NiCu (space group C2/m), +1.2% shear strain between [001] and [010] | EAM (force field) | strain-induced change in total energy: 0.404 meV atom⁻¹ | shear stress: 0.939 GPa
In₂Al₃As₄Sb (space group R3m), -0.8% uniaxial strain along [11-20] | DFT (PBEsol) | strain-induced change in total energy: 0.449 meV atom⁻¹ | axial stress under uniaxial loading (tensile positive): -0.680 GPa
Li₄CaN₂ (space group I4₁/amd), +2.4% biaxial strain in the (001) plane | PBE+D3(BJ) | strain-induced change in total energy: 6.720 meV atom⁻¹ | average of the two in-plane principal stresses (tension taken as positive): 3.422 GPa
Co₃Ni₃Sn₄TeS₃ (space group Cm), -2.4% uniaxial strain along [010] | PET-OMAD-S (machine-learned potential) | strain-induced change in total energy: 3.219 meV atom⁻¹ | axial stress under uniaxial loading (tensile positive): -2.779 GPa
Ta₂NbN₃ (space group Imm2), -2.25% uniaxial strain along [010], other dimensions held | PET-MAD-S 1.6 (machine-learned potential) | strain-induced change in total energy: 12.15 meV atom⁻¹ | axial stress under uniaxial loading (tensile positive): -16.65 GPa
TiWTe₈ (space group P422), +1.2% biaxial strain in the (001) plane | DFT (PBEsol) (remark: doubtful) | strain-induced change in total energy: 2.587 meV atom⁻¹
wurtzite SiGe, +1.6% biaxial strain in the (10-10) plane | Tersoff (force field) | strain-induced change in total energy: 6.180 meV atom⁻¹ | average of the two in-plane principal stresses (tension taken as positive): 2.843 GPa
MgScGaSnN₄ (space group Pm), +2.4% biaxial strain in the (100) plane | DFT (PBE) | strain-induced change in total energy: 10.98 meV atom⁻¹ | average of the two in-plane principal stresses (tension taken as positive): 5.155 GPa
FeNiN (space group P4/mmm), +1.5% biaxial strain in the (001) plane, other dimensions held | PET-OMat-S (machine-learned potential) | strain-induced change in total energy: 6.344 meV atom⁻¹ | average of the two in-plane principal stresses (tension taken as positive): 6.856 GPa
In₃Ga₂AlP₆ (space group P3m1), -2.4% biaxial strain in the (0001) plane | GFN1-xTB (tight binding) | strain-induced change in total energy: 12.27 meV atom⁻¹ | average of the two in-plane principal stresses (tension taken as positive): -3.494 GPa
Ga₂AlN₃ (space group P6₃mc), -3% biaxial strain in the (10-10) plane, other dimensions held | MACE-MPA-0 (machine-learned potential) | strain-induced change in total energy: 27.02 meV atom⁻¹ | average of the two in-plane principal stresses (tension taken as positive): -13.43 GPa
LiH (space group Fm-3m), -1% biaxial strain in the (111) plane | DFT (PBE) | strain-induced change in total energy: 0.538 meV atom⁻¹ | average of the two in-plane principal stresses (tension taken as positive): -1.117 GPa
CdZnSSe (space group Pmm2), +0.75% biaxial strain in the (100) plane | r2SCAN meta-GGA | strain-induced change in total energy: 0.931 meV atom⁻¹ | average of the two in-plane principal stresses (tension taken as positive): 0.829 GPa
Ti₆BSi₂ (space group P-62m), +4.5% shear strain between [1-100] and [0001] | PET-OMAD-S (machine-learned potential) | strain-induced change in total energy: 9.684 meV atom⁻¹ | shear stress: 4.856 GPa
Ni₃Fe (space group Pmmn), +1.5% shear strain between [100] and [001] | EAM (force field) | strain-induced change in total energy: 0.566 meV atom⁻¹ | shear stress: 1.141 GPa
Ga₄PAs₃ (space group Pc), +1% biaxial strain in the (010) plane | PET-OMat-S (machine-learned potential) | strain-induced change in total energy: 2.069 meV atom⁻¹ | average of the two in-plane principal stresses (tension taken as positive): 1.392 GPa
Sn₃SiO₈ (space group Pmmm), -1% biaxial strain in the (010) plane | PET-OMat-S (machine-learned potential) | strain-induced change in total energy: 3.421 meV atom⁻¹ | average of the two in-plane principal stresses (tension taken as positive): -4.871 GPa
Si₇Ge₄Sn₃ (space group Cm), +3.6% biaxial strain in the (010) plane | DFT (PBE) | strain-induced change in total energy: 26.82 meV atom⁻¹ | average of the two in-plane principal stresses (tension taken as positive): 4.593 GPa
In2GaSbAs2 (space group P3m1), -0.8% uniaxial strain along [0001] | SevenNet-0 (machine-learned potential) | strain-induced change in total energy: 0.313 meV atom⁻¹ | axial stress under uniaxial loading (tensile positive): -0.420 GPa
TaWCo₆ (space group P-6m2), -1.2% biaxial strain in the (11-20) plane | EAM (force field) | strain-induced change in total energy: -4.069 meV atom⁻¹ | average of the two in-plane principal stresses (tension taken as positive): 1.066 GPa
TiVSi₄ (space group Amm2), +2.4% biaxial strain in the (010) plane, other dimensions held | DFT (PBEsol) (remark: doubtful) | strain-induced change in total energy: 15.52 meV atom⁻¹
HfAlC2 (space group R-3m), +1% biaxial strain in the (0001) plane | MACE-MPA-0 (machine-learned potential) | strain-induced change in total energy: 3.235 meV atom⁻¹ | average of the two in-plane principal stresses (tension taken as positive): 4.527 GPa
Al₂NP (space group P-4m2), +2.4% biaxial strain in the (110) plane | DFT (PBE) | strain-induced change in total energy: 9.852 meV atom⁻¹ | average of the two in-plane principal stresses (tension taken as positive): 4.213 GPa
yavapaiite-type BaGeP2O8 (space group C2/m), -3% uniaxial strain along [100], other dimensions held | DFT (PBEsol) | strain-induced change in total energy: 5.107 meV atom⁻¹ | axial stress under uniaxial loading (tensile positive): -3.744 GPa
HfMoO₅ (space group Pmn2₁), -1.2% uniaxial strain along [010] | DFT (PBE) | strain-induced change in total energy: 1.783 meV atom⁻¹ | axial stress under uniaxial loading (tensile positive): -3.055 GPa
CdZnSeTe (space group R3m), -1.6% biaxial strain in the (0001) plane | PET-MAD-S 1.6 (machine-learned potential) | strain-induced change in total energy: 4.244 meV atom⁻¹ | average of the two in-plane principal stresses (tension taken as positive): -1.506 GPa
WMoAl10 (space group P312), -1% uniaxial strain along [11-20] | EAM (force field) | strain-induced change in total energy: 0.371 meV atom⁻¹ | axial stress under uniaxial loading (tensile positive): -0.750 GPa
akimotoite (MgSiO3) (space group R-3), -3% biaxial strain in the (0001) plane | DFT (PBE) | strain-induced change in total energy: 28.84 meV atom⁻¹ | average of the two in-plane principal stresses (tension taken as positive): -17.33 GPa
MgCdZn₄S₆ (space group R3m), +0.5% biaxial strain in the (11-20) plane | MACE-MPA-0 (machine-learned potential) | strain-induced change in total energy: 0.372 meV atom⁻¹ | average of the two in-plane principal stresses (tension taken as positive): 0.550 GPa
Ti4Si3Ge (space group Pmmm), -2% biaxial strain in the (010) plane | PET-OMat-S (machine-learned potential) | strain-induced change in total energy: 9.647 meV atom⁻¹ | average of the two in-plane principal stresses (tension taken as positive): -5.189 GPa
SnSi₅ (space group Imm2), -2% biaxial strain in the (001) plane | DFT (PBEsol) | strain-induced change in total energy: 8.385 meV atom⁻¹ | average of the two in-plane principal stresses (tension taken as positive): -3.035 GPa
ZnSiN₂ (zinc silicon nitride) (space group R3m), +3% biaxial strain in the (10-10) plane | r2SCAN+rVV10 | strain-induced change in total energy: 20.81 meV atom⁻¹ | average of the two in-plane principal stresses (tension taken as positive): 10.17 GPa